DFT results

DFT-PBE gives NbO₂ (I4₁/a) (remark: doubtful: it includes the strain energy of another functional's geometry) a formation energy from the elements of -2.5 eV per atom. Experimentally, NbO2 (deformed rutile, I41/a) has a formation enthalpy of -187.8 kcal/mol (298.15 K, third-law analysis of data at 1100-1300 K, equilibrium with Nb).
PBEsol+D3(BJ) predicts that Sn4S3Se5 (Cm) (+2% biaxial strain in the (100) plane) has an effective mass of electrons of 0.27 mₑ.